Cd4ZnSe4Te [No. 160] was studied in Stillinger-Weber (force field), where its isotropic shear modulus μ (Hill approximation) equals 26.44 GPa, its Hill Young's modulus E_H equals 67.95 GPa, its Poisson's ratio from the Hill-averaged bulk and shear moduli equals 0.285, its polycrystalline longitudinal sound velocity equals 3.911 km/s, its polycrystalline shear wave velocity equals 2.144 km/s and its θ_D^el equals 235.3 K.
MgCu2 [No. 139] (+3% uniaxial strain along [100]) was studied in PBE+D3(BJ), where its density of states within about 0.2 eV of the Fermi energy equals 0.306 states/eV per atom, its Fermi-surface average of v_F equals 10.65 10⁵ m/s and its uniaxial stress (tension positive) equals -0.435 GPa.
Within GGA-PBEsol, BaCaOS [No. 63] (remark: without LO-TO splitting) is found to have a highest phonon wavenumber at q = 0 (without LO–TO splitting) of 578 1/cm.
B2NP [Cmm2] was studied in GFN1-xTB (tight binding), where its cell volume per atom equals 12.7 Å^3/atom.